Q: What does HISS give for the (11-20) surface of PtNi2Cu3 [P3m1] (6.5 Å film)?
A: The density of states within about 0.2 eV of the Fermi level is 0.238 states/eV per atom, the spin polarisation near the Fermi level is -7.96 % and the largest spin moment on one atom is 1.011 μB.

Task: estimate the BLYP result for the (100) surface of BaSr3Pd [I4mm] (6.0 Å film).
Answer: density of states within about 0.2 eV of the Fermi level 0.516 states/eV per atom

Q: What does optB88-vdW give for the (100) facet of Co3Ni [No. 59] (11.9 Å slab)?
A: The density of states within about 0.2 eV of the Fermi level is 0.869 states/eV per atom, the spin polarisation near the Fermi level is -62.73 % and the largest spin moment on one atom is 1.684 μB.

Q: What does optB88-vdW give for the (11-20) surface of SrGa5 [P6/mmm] (6.8 Å film)?
A: The density of states within about 0.2 eV of the Fermi level is 0.335 states/eV per atom.

Q: What does r2SCAN meta-GGA give for WTiSiGe3 [C2]?
A: The density of states within about 0.2 eV of the Fermi level is 0.338 states/eV per atom.

Q: What does HSE06 hybrid DFT give for MoAl4 [I4/m]?
A: The density of states within about 0.2 eV of the Fermi level is 0.410 states/eV per atom.

Q: What does r2SCAN meta-GGA give for BaAu2VSe4 [No. 23]?
A: The density of states within about 0.2 eV of the Fermi level is 0.140 states/eV per atom, the spin polarisation near the Fermi level is 87.49 % and the largest spin moment on one atom is 1.190 μB.

Task: estimate the r2SCAN meta-GGA result for the (11-20) facet of SrLaZn2Si2 [No. 164] (8.4 Å slab).
Answer: density of states within about 0.2 eV of the Fermi level 0.443 states/eV per atom

Q: What does r2SCAN meta-GGA give for the (110) facet of In5AlAs3Sb3 [No. 38] (8.2 Å slab)?
A: The density of states within about 0.2 eV of the Fermi level is 0.263 states/eV per atom.

Task: estimate the MVS result for the (110) facet of Mg5Ni [No. 123] (6.6 Å slab) (remark: doubtful).
Answer: density of states within about 0.2 eV of the Fermi level 0.489 states/eV per atom

Q: What does optB88-vdW give for PdTeI2 [No. 11] (remark: doubtful: this method may have relaxed the cell to another structure than the given one)?
A: The density of states within about 0.2 eV of the Fermi level is 0.108 states/eV per atom.

Task: estimate the v2-sregTM result for the (110) facet of AuBi [No. 225] (14.4 Å slab).
Answer: density of states within about 0.2 eV of the Fermi level 0.502 states/eV per atom

Q: What does HSE06 hybrid DFT give for the (110) facet of Rh8Al [No. 139] (11.3 Å slab)?
A: The density of states within about 0.2 eV of the Fermi level is 0.869 states/eV per atom.

Q: What does HSE06 hybrid DFT give for the (101) facet of Zr5Ru4Cu [No. 123] (12.6 Å slab)?
A: The density of states within about 0.2 eV of the Fermi level is 0.465 states/eV per atom.

Q: What does r2SCAN meta-GGA give for the (10-10) facet of Ni6Zn2Ge [No. 189] (11.7 Å slab)?
A: The density of states within about 0.2 eV of the Fermi level is 0.794 states/eV per atom.

Task: estimate the r2SCAN meta-GGA result for the (001) facet of BaPd8P2 [No. 12] (22.5 Å slab).
Answer: density of states within about 0.2 eV of the Fermi level 0.358 states/eV per atom

Task: estimate the DFT-LDA result for the (11-20) surface of ZrCuGa [P-6m2] (6.2 Å film).
Answer: density of states within about 0.2 eV of the Fermi level 0.810 states/eV per atom

Task: estimate the DFT-LDA result for PdAuSn6Sb2 [C2] (remark: doubtful).
Answer: density of states within about 0.2 eV of the Fermi level 0.422 states/eV per atom

Task: estimate the DFT-LDA result for the (110) facet of MgYAu2 [No. 123] (4.8 Å slab) (remark: doubtful).
Answer: density of states within about 0.2 eV of the Fermi level 0.812 states/eV per atom

Q: What does HSE06 hybrid DFT give for W2Rh3Zn [No. 123]?
A: The density of states within about 0.2 eV of the Fermi level is 0.407 states/eV per atom.

Q: What does HISS give for the (10-11) facet of Rh3Al4 [No. 166] (10.7 Å slab)?
A: The density of states within about 0.2 eV of the Fermi level is 0.356 states/eV per atom.

Task: estimate the DFT (PBEsol) result for the (001) surface of Pd5Se2 [C2/c] (8.2 Å film).
Answer: density of states within about 0.2 eV of the Fermi level 0.646 states/eV per atom

Task: estimate the HSE06 hybrid DFT result for a (110)-cut slab of Rh5CoAl4 (thickness ~8 Å, Ni replacing the outermost Al atoms).
Answer: density of states within about 0.2 eV of the Fermi level 0.257 states/eV per atom, spin polarisation near the Fermi level -42.58 % and largest spin moment on one atom 2.500 μB

Q: What does v2-sregTM give for Ti3V2C5 [No. 12]?
A: The density of states within about 0.2 eV of the Fermi level is 0.337 states/eV per atom.